First-principles data

Y2Ga (space group I4/mmm, no. 139)
functional: MACE-MPA-0 (machine-learned potential)
lowest q = 0 optical phonon frequency ν_opt (minus sign if imaginary): 88.72 cm^-1

B19 MoRh (space group Pmma), +1.5% shear strain between [100] and [001]
functional: MS-PBEl
electronic density of states near the Fermi level (within about 0.2 eV): 0.745 states/eV per atom
average vF: 5.205 10⁵ m/s
strain energy: 1.332 meV atom⁻¹
shear stress: 1.985 GPa

SrAl2S4 (space group I422, no. 97)
functional: rSCAN
calculated minimum vertical band gap: 4.403 eV

zinc blende ZnO
functional: GW (G0W0@r2SCAN)
calculated band gap: 2.31 eV
measured: band gap = 3.27 eV (zinc blende)